Calculated properties

Calculations on an O atom (bonded to 2 Ga and 2 Zn; 3.08 Å from the defect) at an O vacancy holding two H (charge +2; as one H on metal and a hydroxyl; the missing O was bonded to 3 Zn; nearest metals Zn at 1.8 Å, Zn at 2.2 Å, Zn at 2.5 Å, Zn at 3.2 Å and In at 3.7 Å) in a-InGaZnO4 cooled at a rate of 270 × 10¹² K/s with r2SCAN (remark: such values missed their lab check; a learned potential made the glass) yield a C_Q (e²qQ/h) of ¹⁷O of -2.98 MHz and a quadrupolar asymmetry parameter ηQ of 0.10.